Computed values

Task: estimate the TASK result for interstitial O near the interface of amorphous Al2O3 on amorphous InGa3Zn2O8 (4.4 Å into the amorphous InGa3Zn2O8 from interface 1, bonded to 1 In + 2 O at charge +2, bonded to 1 Ga + 1 In + 1 Zn at charge -2) (remark: one site in one model; a metastable level in HSE06; the glass itself may hold the carrier; the defect moves or rebonds away from this site; its depth differs with its charge; the same calculation in HSE06 missed its lab check).
Answer: E(0/-1) − E_V, with E_V of amorphous InGa3Zn2O8 0.72 eV and E(-1/-2) − E_V, with E_V of amorphous InGa3Zn2O8 0.41 eV

Task: estimate the TASK result for interstitial-type O defect near the boundary of non-crystalline HfO2 on non-crystalline InGa3Zn2O8 (distance to interface 2 = 3.4 Å, in a-HfO2, local coordination 2 Hf + 1 O at q = +2, 3 Hf at q = -2) (remark: one site in one model; a metastable level in HSE06; the glass itself may hold the carrier; includes a wider rearrangement of the stack; not converged with the cell's size; the same calculation in HSE06 missed its lab check).
Answer: E(+1/0) − E_V, with E_V of amorphous InGa3Zn2O8 0.64 eV